First-principles data

Crystal  Space group  Case  Functional  Remark  Substitution energy E<sub>sub</sub> [eV]
MgBaB2O5  C2, monoclinic  rubidium substitutional on barium, site fraction 1/6  r2SCAN  -  5.28
Ge<sub>3</sub>SiC<sub>4</sub>  Cm  Sn<sub>C</sub> (site 3 of 3), 1-in-16 replacement  WC  doubtful: it includes the strain energy of another functional's geometry  2.29